| formula | system | theory | remark | surface-normal component of the infrared intensity per cell [km/mol] |
|---|---|---|---|---|
| (OH + H)/Si(100)-(2×1) with one pair on every dimer and all pairs oriented alike along the row | band of the rock of CH3 bonded to Si (the highest in wavenumber of 3 such; 3 modes per cell) at the reacting site after the step O-H* + SiMe3(NMe2) → O-SiMe3* + HNMe2, slab model with a cell area of 1.2 nm² | DFT-PBEsol | not checked against measurements; the product may have lower forms | 68 |
| α-cristobalite SiO2(101) with a single-silanol density of 4.9 nm⁻² | band of the antisymmetric C-H stretch of CH3 bonded to Si (4 modes per cell) at the reacting site after the step O-H* + SiMe2(NMe2)2 → O-SiMe2(NMe2)* + HNMe2, slab model with a cell area of 1.6 nm² | rev-vdW-DF2 | not checked against measurements; the product may have lower forms | 8.4 |